At the r2SCAN level, Co4RuZr5 (space group P4/mmm, No. 123) shows a number of electrons in occupied 4d states per Zr atom of 3.1, a centre of gravity of the occupied Zr 4d states with respect to the Fermi energy of -2.47 eV, a number of electrons in occupied 3d states per Co atom of 7.7, a centre of gravity of the occupied Co 3d states with respect to the Fermi energy of -2.45 eV, a number of electrons in occupied 4d states per Ru atom of 7.4 and a centre of gravity of the occupied Ru 4d states with respect to the Fermi energy of -2.71 eV.

At the r2SCAN level, Y2ZrPd3Al3 (space group Amm2) shows a number of electrons in occupied 4d states per Y atom of 2.1, a centre of gravity of the occupied Y 4d states with respect to the Fermi energy of -2.31 eV, a number of electrons in occupied 4d states per Zr atom of 2.9, a centre of gravity of the occupied Zr 4d states with respect to the Fermi energy of -2.21 eV, a number of electrons in occupied 4d states per Pd atom of 9.2 and a centre of gravity of the occupied Pd 4d states with respect to the Fermi energy of -3.83 eV.

At the r2SCAN level, AgIn3Ti2 (space group P4/mmm, No. 123) shows a number of electrons in occupied 3d states per Ti atom of 2.9, a centre of gravity of the occupied Ti 3d states with respect to the Fermi energy of -1.27 eV, a number of electrons in occupied 4d states per Ag atom of 9.8, a centre of gravity of the occupied Ag 4d states with respect to the Fermi energy of -5.47 eV, a number of electrons in occupied 5s states per In atom of 1.1 and a centre of gravity of the occupied In 5s states with respect to the Fermi energy of -6.35 eV.

At the r2SCAN level, silver tantalate (space group Pnma, No. 62) shows a number of electrons in occupied 4d states per Ag atom of 9.9, a centre of gravity of the occupied Ag 4d states with respect to the top of the valence band of -1.24 eV, a number of electrons in occupied 5d states per Ta atom of 2.3, a centre of gravity of the occupied Ta 5d states with respect to the top of the valence band of -4.58 eV, a number of electrons in occupied 2p states per O atom of 5.0 and a centre of gravity of the occupied O 2p states with respect to the top of the valence band of -3.13 eV.